Computed values

HSE06 on r²SCAN geometries predicts that an O atom (bonded to 3 In and 1 Zn; 3.13 Å from the defect) at an O vacancy (charge 0; the missing O was bonded to 3 In; nearest metals In at 1.8 Å, In at 2.0 Å, In at 2.5 Å, Zn at 3.4 Å and Ga at 3.5 Å) in amorphous In-Ga-Zn oxide (In:Ga:Zn = 2:3:1) (remark: such values missed their lab check; a learned potential made the glass) has a ¹⁷O quadrupolar coupling constant C_Q of 1.37 MHz. GGA-PBEsol gives the band of the O-H stretch of OH bonded to Ga (the lower in wavenumber of 2 such; one mode per cell) at the reacting site after the step O-GaMe2* + H2O → O-GaMe(OH)* + CH4 (earlier: GaMe3 binds at O-H and loses Me as CH4) on amorphous InGaZnO4 surface with 6.9 OH groups per nm² (simulation cell of 1.2 nm²) (remark: not checked against measurements; one small patch, and a learned potential made the glass; the product may have lower forms; rough, from few k-points) an IR intensity per cell summed over both in-plane directions of 83 km/mol. r²SCAN+rVV10 predicts that the etch step *AsH + HCl(g) → Cl (on 1 In) + *AsH-H (HCl splitting its H-Cl bond; once the site has reacted with 1 HCl) on bare In0.5Ga0.5As(110) slab (in-plane cell area of 1.46 nm²) (remark: its k-points omit Γ, so the gap may be too wide; the alloy is an ordered stand-in) has an energy of the highest occupied state of the initial slab, referenced to vacuum of -5.61 eV and a pre-reaction lowest unoccupied energy level of the slab with respect to vacuum of -3.96 eV. binary-encounter-Bethe (BEB) theory on G0W0 levels//ωB97X-D3(BJ) predicts that gaseous Si(OMe)4 (name: tetramethoxysilane) (remark: not checked against measurements) has a total ionisation cross section σ_ion for 100 eV electrons of 21.3 Å², a total ionisation cross section σ_ion for 200 eV electrons of 17.5 Å², a total ionisation cross section σ_ion for 500 eV electrons of 10.6 Å² and a total ionisation cross section σ_ion for 1000 eV electrons of 6.48 Å². r²SCAN with HSE06 band edges gives interstitial B in Dy2O3 (space group Ia-3) (with chemical potentials relative to the elements of 0 eV for B) (remark: a lower state may be missing; the guest's 4f shell is frozen; not checked against measurements) a formation energy in the +1 charge state with the Fermi level at the valence band maximum of -0.96 eV, a formation energy in the -2 charge state with the Fermi level at the valence band maximum of 13.35 eV and a formation energy in the -3 charge state with the Fermi level at the valence band maximum of 18.87 eV. G0W0@ωB97X-D3(BJ)//ωB97X-D3(BJ) predicts that gaseous Rh(PH3) (name: (phosphine)rhodium) (remark: not checked against measurements) has a BE of occupied level 1 (levels counted from the highest, degeneracies grouped) of 6.6 eV, a BE of occupied level 2 (levels counted from the highest, degeneracies grouped) of 7.3 eV, a BE of occupied level 3 (levels counted from the highest, degeneracies grouped) of 7.8 eV, a BE of occupied level 4 (levels counted from the highest, degeneracies grouped) of 8.3 eV, a BE of occupied level 5 (levels counted from the highest, degeneracies grouped) of 8.9 eV and a BE of occupied level 6 (levels counted from the highest, degeneracies grouped) of 11.8 eV. HSE predicts that a complex of a La dopant on a Zr site and a F dopant on an O site (La_Zr–F_O) in m-ZrO2 (charge +1, spin 1/2, on the O site with 3 Zr at a mean 2.09 Å, about C1 symmetry, nucleus: Zr with 7 O at 2.03 to 2.32 Å, 3.95 Å from the atom with the most spin) (remark: a lower, rearranged state exists; the isotropic part lacks core polarization) has a ⁹¹Zr dipolar hyperfine term T (A∥ = a_iso + 2T) of -3.83 MHz. r²SCAN gives interstitial H near the Si2N2O/Si(001) interface (8.4 Å into Si from interface 1, 2 Si bonds at q = +1, 1 Si bonds at q = -1) (remark: one site in one model; the same calculation in HSE06 missed its lab check) a spacing of the (q/q−1) and (q+1/q) charge transition levels, U_eff = ε(q/q−1) − ε(q+1/q), at q = 0 of -0.12 eV.